Calculated properties

Crystal  Case  Functional  Remark  Surface distortion energy [eV]  Adsorbate strain energy (distortion/interaction analysis) [eV]  Interaction energy between the distorted adsorbate and distorted surface [eV]  E_ads,nl (nonlocal dispersion part of the adsorption energy) [eV]  ΔE_ZPE on adsorption [eV]  Harmonic wavenumber of the highest-frequency adsorbate mode [1/cm]
BBr3 adsorbed on hydroxylated α-Al2O3(0001), with 15.3 bridging OH per nm²  coverage 0.73 per nm², intact  r2SCAN+rVV10  a bond of the surface opens  1.66  2.07  -5.34  -0.41  0.03  972